First-principles data

binary-encounter-Bethe (BEB) theory on G0W0 levels//ωB97X-D3(BJ) run on gaseous MoO(OH)2, name: dihydroxooxomolybdenum (remark: not checked against measurements; a ground state's spin is unsure) finished: total EI cross section (10 eV) = 0.150 Å², total EI cross section (12 eV) = 0.418 Å², total EI cross section (15 eV) = 1.55 Å², total EI cross section (20 eV) = 3.77 Å², total EI cross section (30 eV) = 6.87 Å², total EI cross section (50 eV) = 9.70 Å²
binary-encounter-Bethe (BEB) theory on G0W0 levels//ωB97X-D3(BJ) run on gaseous SnCpCl3, name: trichloro(cyclopentadienyl)tin (remark: not checked against measurements) finished: total EI cross section (10 eV) = 0.140 Å², total EI cross section (12 eV) = 0.764 Å², total EI cross section (15 eV) = 3.87 Å², total EI cross section (20 eV) = 9.82 Å², total EI cross section (30 eV) = 18.0 Å², total EI cross section (50 eV) = 24.3 Å²
binary-encounter-Bethe (BEB) theory on G0W0 levels//ωB97X-D3(BJ) run on gaseous MoF2(OH), name: difluoro(hydroxo)molybdenum (remark: not checked against measurements) finished: total EI cross section (10 eV) = 0.0791 Å², total EI cross section (12 eV) = 0.387 Å², total EI cross section (15 eV) = 0.998 Å², total EI cross section (20 eV) = 2.80 Å², total EI cross section (30 eV) = 5.52 Å², total EI cross section (50 eV) = 8.11 Å²
binary-encounter-Bethe (BEB) theory on G0W0 levels//ωB97X-D3(BJ) run on gaseous TaCl4(StBu), name: (tert-butanethiolato)tetrachlorotantalum (remark: not checked against measurements) finished: total EI cross section (10 eV) = 0.0113 Å², total EI cross section (12 eV) = 0.886 Å², total EI cross section (15 eV) = 4.93 Å², total EI cross section (20 eV) = 13.2 Å², total EI cross section (30 eV) = 24.1 Å², total EI cross section (50 eV) = 32.4 Å²